Simulation summary

| crystal | symmetry | case | theory | remark | result |
|---|---|---|---|---|---|
| O3-NaScO₂ | - | negative charge carriers (e⁻) | HSE06+SOC | - | highest power factor over relaxation time (300 K) 15 ×10¹⁰ W/(m K² s); highest power factor over relaxation time (600 K) 42 ×10¹⁰ W/(m K² s); highest power factor over relaxation time (900 K) 72 ×10¹⁰ W/(m K² s) |
| La₂TiO₅ | #62 | holes in the valence band | r2SCAN+SOC | - | highest power factor over relaxation time (300 K) 14 ×10¹⁰ W/(m K² s); highest power factor over relaxation time (600 K) 16 ×10¹⁰ W/(m K² s); highest power factor over relaxation time (900 K) 16 ×10¹⁰ W/(m K² s) |
| ZnHfO₃ | #167 | holes in the valence band | HSE06+SOC | - | highest power factor over relaxation time (300 K) 16 ×10¹⁰ W/(m K² s); highest power factor over relaxation time (600 K) 43 ×10¹⁰ W/(m K² s); highest power factor over relaxation time (900 K) 67 ×10¹⁰ W/(m K² s) |
| Ba₃SiS₅ | #62 | negative charge carriers (e⁻) | HSE06+SOC | - | highest power factor over relaxation time (with a coefficient of at least 100 microvolt per K, 300 K) 8.2 ×10¹⁰ W/(m K² s) |
| InTeS | P21/c | holes | r2SCAN+SOC | The undoped crystal's own electrons and holes change the coefficient by 10 μV/K or more up to 10¹⁹ per cm³ at 300 K, up to 10²⁰ at 600 K and up to 10²⁰ at 900 K, and the second set's often at heavier doping and lower temperature too. Those values hang on the gap, and on giving electrons and holes the same relaxation time. r2SCAN usually makes a gap too narrow. HSE06 gives these bands a gap of 0.46 eV | highest power factor over relaxation time (300 K) 36 ×10¹⁰ W/(m K² s); highest power factor over relaxation time (600 K) 62 ×10¹⁰ W/(m K² s); highest power factor over relaxation time (900 K) 72 ×10¹⁰ W/(m K² s) |
| Ag3(SO4)F | P-43m | electrons | HSE06+SOC | - | highest power factor over relaxation time (300 K) 2.8 ×10¹⁰ W/(m K² s); highest power factor over relaxation time (600 K) 7.8 ×10¹⁰ W/(m K² s); highest power factor over relaxation time (900 K) 14 ×10¹⁰ W/(m K² s) |
| CaBi4S7 | Cm | electrons | HSE06+SOC | - | highest power factor over relaxation time (300 K) 3.5 ×10¹⁰ W/(m K² s); highest power factor over relaxation time (600 K) 7.7 ×10¹⁰ W/(m K² s); highest power factor over relaxation time (900 K) 11 ×10¹⁰ W/(m K² s) |
| TlCuPS₃ | #14 | negative charge carriers (e⁻) | HSE06+SOC | - | highest power factor over relaxation time (300 K) 5.2 ×10¹⁰ W/(m K² s); highest power factor over relaxation time (600 K) 13 ×10¹⁰ W/(m K² s); highest power factor over relaxation time (900 K) 21 ×10¹⁰ W/(m K² s) |
| CaZn₂Sb₂ | #164 | holes in the valence band | r2SCAN+SOC | The undoped crystal's own electrons and holes change the coefficient by 10 μV/K or more up to 10¹⁹ per cm³ at 300 K, up to 10¹⁹ at 600 K and up to 10²⁰ at 900 K, and the second set's often at heavier doping and lower temperature too. Those values, of which some even have their sign reversed, hang on the overlap, and on giving electrons and holes the same relaxation time. r2SCAN can close a real gap. HSE06 gives these bands a gap of 0.27 eV | highest power factor over relaxation time (with a coefficient of at least 100 microvolt per K, 300 K) 3.8 ×10¹⁰ W/(m K² s); highest power factor over relaxation time (with a coefficient of at least 100 microvolt per K, 600 K) 9.4 ×10¹⁰ W/(m K² s); highest power factor over relaxation time (with a coefficient of at least 100 microvolt per K, 900 K) 15 ×10¹⁰ W/(m K² s) |
| K2Cu2ThS4 | C2/m | electrons | r2SCAN+SOC | The undoped crystal's own electrons and holes change the coefficient by 10 μV/K or more up to 10¹⁸ per cm³ at 900 K, and the second set's often at heavier doping and lower temperature too. Those values hang on the gap, and on giving electrons and holes the same relaxation time. r2SCAN usually makes a gap too narrow. HSE06 gives these bands a gap of 1.95 eV | highest power factor over relaxation time (300 K) 7.6 ×10¹⁰ W/(m K² s); highest power factor over relaxation time (600 K) 15 ×10¹⁰ W/(m K² s); highest power factor over relaxation time (900 K) 20 ×10¹⁰ W/(m K² s) |
| SrInAs | #62 | negative charge carriers (e⁻) | HSE06+SOC | - | highest power factor over relaxation time (300 K) 4.0 ×10¹⁰ W/(m K² s); highest power factor over relaxation time (600 K) 13 ×10¹⁰ W/(m K² s); highest power factor over relaxation time (900 K) 21 ×10¹⁰ W/(m K² s) |
| Li₃YBi₂ | #164 | negative charge carriers (e⁻) | HSE06+SOC | - | highest power factor over relaxation time (300 K) 10 ×10¹⁰ W/(m K² s); highest power factor over relaxation time (600 K) 31 ×10¹⁰ W/(m K² s); highest power factor over relaxation time (900 K) 52 ×10¹⁰ W/(m K² s) |